DFT results

formula  space group  theory  average volume per atom [A^3/atom]
Ti₃Pt₂NiSi₃ (titanium platinum nickel silicide)  Imm2  r2SCAN  16.0
MgAl₂GeO₆  R3  rigid-ion Morse (force field)  9.1